Simulation summary

## ZrTi2Co2Si3 [Cmcm]
r2SCAN+rVV10 results
electronic density of states near the Fermi level (within about 0.4 eV): 0.726 states/eV per atom

## Y2Cr2CSi2 [C2/m], Ge_Si, site fraction 1/8
GGA-PBEsol results
electronic density of states near the Fermi level (within about 0.4 eV): 0.492 states/eV per atom

## MnAl6 [Cmcm]
TPSS results
electronic density of states near the Fermi level (within about 0.4 eV): 0.331 states/eV per atom

## CaHfZrIr2 [I-4m2]
GGA-PBEsol results
electronic density of states near the Fermi level (within about 0.4 eV): 0.624 states/eV per atom
CaHf2Ir2–CaZr2Ir2 mixing energy (I4/mmm endmembers as reference): 1.393 meV per atom

## Ta4CuGa [P4/mcc], O_i⁰, 24-atom supercell
r2SCAN meta-GGA results
electronic density of states near the Fermi level (within about 0.4 eV): 0.608 states/eV per atom

## Zr2Ir3Ni3 [Pmmm]
r2SCAN meta-GGA results
electronic density of states near the Fermi level (within about 0.4 eV): 0.746 states/eV per atom

## Ti3Ta2NbRu6 [P4mm], W substituting for Ta (site 2 of 2), 1 in 4
HSE12s results
electronic density of states near the Fermi level (within about 0.4 eV): 0.577 states/eV per atom

## Hf2Pd3In [P-3m1], Mg_In, site fraction 1/6
HSE06 hybrid DFT results
electronic density of states near the Fermi level (within about 0.4 eV): 0.469 states/eV per atom

## ordered Ba0.25Ca0.75Al2 [Cm], V_Al⁰ (site 1 of 6), 36-atom supercell
r2SCAN+SOC results
electronic density of states near the Fermi level (within about 0.4 eV): 0.468 states/eV per atom

## Pd3AuBi6Sb2 [R-3], Ag_Au, site fraction 1/4
optB88-vdW results
electronic density of states near the Fermi level (within about 0.4 eV): 0.441 states/eV per atom

## kotulskite (PdTe) [P63/mmc]
r2SCAN-L results
electronic density of states near the Fermi level (within about 0.4 eV): 0.545 states/eV per atom

## TaSnSSe3 [P3m1], Bi_S, site fraction 1/4
r2SCAN meta-GGA results
electronic density of states near the Fermi level (within about 0.4 eV): 0.303 states/eV per atom